Relaxed structures from a DFT study of the etch step (*Ge)3Ge(OH) + H2O(g) → (*Ge)2Ge(OH)2 + *GeH (H2O breaking the Ge-Ge back bond) on Ge(111), with one H on each top Ge atom

They can include metastable forms, forms that only their symmetry keeps from distorting, and reference structures, such as a clean host or a free molecule. Many lattices were held, and may come from another functional. Learned potentials proposed many of the starting structures, and made any amorphous part.

A slab (54 Ge, 20 H and 2 O atoms), relaxed in r2SCAN+rVV10 with the first 27 atoms held:
76
Lattice="11.9997 0 0 -5.9999 10.3921 0 0 0 27.5" pbc="T T F"
H 0 0 6
H 4 0 6
H 8 0 6
H -2 3.464 6
H 2 3.464 6
H 6 3.464 6
H -4 6.928 6
H 0 6.928 6
H 4 6.928 6
Ge 0 0 7.541
Ge 4 0 7.541
Ge 8 0 7.541
Ge -2 3.464 7.541
Ge 2 3.464 7.541
Ge 6 3.464 7.541
Ge -4 6.928 7.541
Ge 0 6.928 7.541
Ge 4 6.928 7.541
Ge 0 2.309 8.358
Ge 4 2.309 8.358
Ge 8 2.309 8.358
Ge -2 5.773 8.358
Ge 2 5.773 8.358
Ge 6 5.773 8.358
Ge -4 9.237 8.358
Ge 0 9.237 8.358
Ge 4 9.237 8.358
Ge 4.001 2.242 10.748
Ge -0.001 2.321 10.793
Ge 8.002 2.321 10.792
Ge -1.999 5.786 10.797
Ge 2.011 5.77 10.797
Ge 5.99 5.767 10.797
Ge -4.026 9.216 10.815
Ge 0.028 9.219 10.815
Ge 4.001 9.242 10.813
Ge 4 4.532 11.503
Ge 1.994 1.149 11.593
Ge 6.011 1.15 11.596
Ge 10.002 1.167 11.614
Ge 0.004 4.633 11.615
Ge 8.001 4.633 11.615
Ge -1.997 8.096 11.622
Ge 2.038 8.067 11.687
Ge 5.966 8.064 11.689
Ge 4.007 4.546 13.901
Ge 2.037 1.259 14.024
Ge 5.983 1.254 14.027
H 4.022 6.084 13.995
Ge 10.003 1.209 14.054
Ge 0.002 4.684 14.059
Ge 8.009 4.682 14.059
Ge -1.991 8.146 14.065
Ge 1.987 8.168 14.161
Ge 6.033 8.168 14.163
Ge 0.063 0.124 14.82
Ge 4.009 0.074 14.831
Ge 7.955 0.117 14.834
Ge -1.992 3.519 14.84
Ge 5.998 3.55 14.829
Ge 2.014 3.554 14.831
Ge -3.967 6.98 14.885
Ge -0.01 6.984 14.882
Ge 4.009 7.595 15.461
H 4.007 0.092 16.381
H 0.083 0.189 16.372
H 7.94 0.184 16.383
H -1.99 3.508 16.39
H 2.084 3.525 16.373
H 5.93 3.526 16.372
O 3.98 6.063 16.403
H -3.92 6.94 16.433
H -0.056 6.941 16.429
H 4.141 9.557 16.799
O 4.004 8.617 16.953
H 4.017 6.318 17.334

A slab (54 Ge, 20 H and 2 O atoms), relaxed in r2SCAN+rVV10 with the first 27 atoms held:
76
Lattice="11.9997 0 0 -5.9999 10.3921 0 0 0 27.5" pbc="T T F"
H 0 0 6
H 4 0 6
H 8 0 6
H -2 3.464 6
H 2 3.464 6
H 6 3.464 6
H -4 6.928 6
H 0 6.928 6
H 4 6.928 6
Ge 0 0 7.541
Ge 4 0 7.541
Ge 8 0 7.541
Ge -2 3.464 7.541
Ge 2 3.464 7.541
Ge 6 3.464 7.541
Ge -4 6.928 7.541
Ge 0 6.928 7.541
Ge 4 6.928 7.541
Ge 0 2.309 8.358
Ge 4 2.309 8.358
Ge 8 2.309 8.358
Ge -2 5.773 8.358
Ge 2 5.773 8.358
Ge 6 5.773 8.358
Ge -4 9.237 8.358
Ge 0 9.237 8.358
Ge 4 9.237 8.358
Ge -0.001 2.313 10.795
Ge 3.998 2.314 10.794
Ge 8.001 2.307 10.794
Ge -1.998 5.771 10.795
Ge 2.002 5.774 10.796
Ge 5.999 5.777 10.798
Ge -4.002 9.241 10.795
Ge 0.002 9.235 10.785
Ge 4.004 9.236 10.797
Ge 2 1.158 11.613
Ge 5.999 1.15 11.599
Ge 10.003 1.153 11.617
Ge 0.003 4.62 11.62
Ge 4.003 4.621 11.624
Ge 7.999 4.617 11.612
Ge -1.997 8.083 11.598
Ge 2 8.084 11.606
Ge 6.004 8.082 11.628
Ge 6.004 1.139 14.039
Ge -1.982 8.09 14.037
Ge 1.983 8.092 14.045
Ge 1.998 1.158 14.054
Ge 9.999 1.15 14.062
Ge 0.003 4.621 14.065
Ge 3.993 4.623 14.075
Ge 8.007 4.617 14.059
Ge 5.993 8.086 14.078
Ge 4 0.002 14.833
Ge 6 3.447 14.81
Ge -1.995 3.46 14.848
Ge -3.982 6.94 14.812
Ge 2 10.389 14.849
Ge 0.005 0.003 14.854
Ge 1.999 3.46 14.855
Ge 0.002 6.93 14.85
Ge 3.967 6.946 14.851
H 0.017 0.015 16.402
H 1.998 3.444 16.404
H 6.022 3.367 16.369
H -1.999 3.464 16.399
H -0.006 6.942 16.397
H -3.901 6.959 16.37
H -1.989 10.381 16.383
H 1.985 10.39 16.396
O 3.773 7.058 16.62
H 4.516 6.622 17.087
H 6.031 4.885 17.464
H 6.779 6.217 17.505
O 5.954 5.795 17.779

A slab (54 Ge, 20 H and 2 O atoms), relaxed in r2SCAN+rVV10 with the first 27 atoms held:
76
Lattice="11.9997 0 0 -5.9999 10.3921 0 0 0 27.5" pbc="T T F"
H 0 0 6
H 4 0 6
H 8 0 6
H -2 3.464 6
H 2 3.464 6
H 6 3.464 6
H -4 6.928 6
H 0 6.928 6
H 4 6.928 6
Ge 0 0 7.541
Ge 4 0 7.541
Ge 8 0 7.541
Ge -2 3.464 7.541
Ge 2 3.464 7.541
Ge 6 3.464 7.541
Ge -4 6.928 7.541
Ge 0 6.928 7.541
Ge 4 6.928 7.541
Ge 0 2.309 8.358
Ge 4 2.309 8.358
Ge 8 2.309 8.358
Ge -2 5.773 8.358
Ge 2 5.773 8.358
Ge 6 5.773 8.358
Ge -4 9.237 8.358
Ge 0 9.237 8.358
Ge 4 9.237 8.358
Ge -0.001 2.318 10.797
Ge 4 2.311 10.795
Ge 7.999 2.31 10.793
Ge -1.994 5.769 10.798
Ge 1.996 5.774 10.803
Ge 5.998 5.767 10.796
Ge -3.997 9.239 10.783
Ge 0.001 9.238 10.794
Ge 3.993 9.238 10.794
Ge 1.998 1.152 11.598
Ge 6.001 1.155 11.613
Ge 10.001 1.156 11.608
Ge 0.003 4.619 11.649
Ge 3.996 4.619 11.628
Ge 8.003 4.618 11.612
Ge -2 8.082 11.599
Ge 1.999 8.081 11.628
Ge 6.003 8.084 11.585
Ge 2.007 1.154 14.034
Ge 9.998 1.156 14.05
Ge -1.99 8.081 14.034
Ge 6.032 8.09 14.018
Ge 5.999 1.155 14.057
Ge 0.004 4.623 14.104
Ge 3.998 4.594 14.08
Ge 8.003 4.616 14.055
Ge 1.986 8.082 14.078
Ge 0.007 0 14.817
Ge 8.002 0.002 14.846
Ge -3.984 6.928 14.828
Ge 4.032 6.929 14.778
Ge -2.001 10.384 14.827
Ge 1.998 3.442 14.864
Ge 6.01 3.46 14.857
Ge 9.999 3.459 14.857
Ge -0.012 6.936 14.875
H 8.01 0.016 16.397
H 2.026 3.335 16.404
H 6.023 3.449 16.406
H 9.978 3.44 16.407
H -3.992 6.943 16.377
H -0.071 6.995 16.411
H -5.987 10.371 16.37
H -2.007 10.38 16.378
O 4.146 6.881 16.607
H 4.458 7.723 16.959
H 2.691 6.18 17.381
O 1.835 5.775 17.623
H 2.07 5.029 18.184

A slab (54 Ge, 20 H and 2 O atoms), relaxed in r2SCAN+rVV10 with the first 27 atoms held:
76
Lattice="11.9997 0 0 -5.9999 10.3921 0 0 0 27.5" pbc="T T F"
H 0 0 6
H 4 0 6
H 8 0 6
H -2 3.464 6
H 2 3.464 6
H 6 3.464 6
H -4 6.928 6
H 0 6.928 6
H 4 6.928 6
Ge 0 0 7.541
Ge 4 0 7.541
Ge 8 0 7.541
Ge -2 3.464 7.541
Ge 2 3.464 7.541
Ge 6 3.464 7.541
Ge -4 6.928 7.541
Ge 0 6.928 7.541
Ge 4 6.928 7.541
Ge 0 2.309 8.358
Ge 4 2.309 8.358
Ge 8 2.309 8.358
Ge -2 5.773 8.358
Ge 2 5.773 8.358
Ge 6 5.773 8.358
Ge -4 9.237 8.358
Ge 0 9.237 8.358
Ge 4 9.237 8.358
Ge 0.001 2.316 10.796
Ge 4.001 2.309 10.795
Ge 7.999 2.309 10.794
Ge -1.993 5.768 10.797
Ge 1.998 5.772 10.803
Ge 5.997 5.765 10.796
Ge -3.997 9.237 10.782
Ge 0.002 9.237 10.795
Ge 3.992 9.238 10.795
Ge 2 1.15 11.599
Ge 6.002 1.154 11.616
Ge 10.002 1.156 11.608
Ge 0.005 4.618 11.646
Ge 3.997 4.616 11.631
Ge 8.003 4.617 11.612
Ge -2.001 8.081 11.597
Ge 2 8.079 11.631
Ge 6.002 8.082 11.583
Ge 2.007 1.152 14.035
Ge 9.999 1.155 14.049
Ge -1.992 8.079 14.031
Ge 6.031 8.09 14.015
Ge 5.997 1.152 14.06
Ge 0.006 4.623 14.101
Ge 3.999 4.592 14.084
Ge 8.002 4.614 14.055
Ge 1.987 8.08 14.081
Ge 8.003 0.002 14.845
Ge -3.986 6.926 14.826
Ge 4.034 6.927 14.779
Ge -5.993 10.391 14.816
Ge -2.003 10.38 14.831
Ge 1.999 3.44 14.867
Ge 6.011 3.458 14.858
Ge 10 3.459 14.854
Ge -0.015 6.935 14.874
H 8.013 0.019 16.395
H 2.02 3.334 16.406
H 6.026 3.447 16.408
H 9.978 3.438 16.403
H -3.995 6.944 16.376
H -0.078 6.989 16.411
H -2.01 10.375 16.381
H 6.01 10.367 16.37
O 4.155 6.878 16.607
H 4.5 7.709 16.954
H 2.696 6.19 17.389
O 1.844 5.784 17.64
H 2.086 5.033 18.188

A slab (54 Ge, 20 H and 2 O atoms), relaxed in r2SCAN+rVV10 with the first 27 atoms held:
76
Lattice="11.9997 0 0 -5.9999 10.3921 0 0 0 27.5" pbc="T T F"
H 0 0 6
H 4 0 6
H 8 0 6
H -2 3.464 6
H 2 3.464 6
H 6 3.464 6
H -4 6.928 6
H 0 6.928 6
H 4 6.928 6
Ge 0 0 7.541
Ge 4 0 7.541
Ge 8 0 7.541
Ge -2 3.464 7.541
Ge 2 3.464 7.541
Ge 6 3.464 7.541
Ge -4 6.928 7.541
Ge 0 6.928 7.541
Ge 4 6.928 7.541
Ge 0 2.309 8.358
Ge 4 2.309 8.358
Ge 8 2.309 8.358
Ge -2 5.773 8.358
Ge 2 5.773 8.358
Ge 6 5.773 8.358
Ge -4 9.237 8.358
Ge 0 9.237 8.358
Ge 4 9.237 8.358
Ge 0.003 2.317 10.796
Ge 4.002 2.311 10.795
Ge 8 2.309 10.794
Ge -1.993 5.77 10.797
Ge 1.999 5.775 10.801
Ge 6.002 5.769 10.795
Ge -3.992 9.241 10.786
Ge 0.002 9.238 10.795
Ge 3.998 9.239 10.794
Ge 2.002 1.154 11.604
Ge 6.003 1.155 11.616
Ge 10.005 1.157 11.608
Ge 0.005 4.62 11.64
Ge 4.001 4.62 11.623
Ge 8.005 4.618 11.613
Ge -1.997 8.082 11.606
Ge 2.003 8.083 11.624
Ge 6.007 8.085 11.588
Ge 2.009 1.157 14.042
Ge 10 1.156 14.05
Ge -1.991 8.082 14.042
Ge 6.032 8.091 14.023
Ge 6 1.153 14.06
Ge 0.005 4.625 14.089
Ge 4.002 4.595 14.072
Ge 8.003 4.616 14.056
Ge 1.988 8.082 14.074
Ge 0.008 0.002 14.821
Ge 8.005 0.001 14.844
Ge -3.985 6.927 14.833
Ge 4.031 6.927 14.777
Ge -2 10.387 14.838
Ge -1.997 3.461 14.853
Ge 1.999 3.451 14.86
Ge 6.01 3.46 14.857
Ge -0.009 6.933 14.87
H 8.014 0.017 16.395
H 2.023 3.383 16.402
H 9.987 3.446 16.402
H 6.02 3.453 16.407
H -3.993 6.939 16.383
H -0.043 6.97 16.41
H -5.989 10.374 16.375
H -2.003 10.383 16.387
O 4.132 6.866 16.606
H 4.408 7.717 16.967
H 2.692 6.17 17.428
O 1.853 5.789 17.753
H 2.124 5.074 18.336
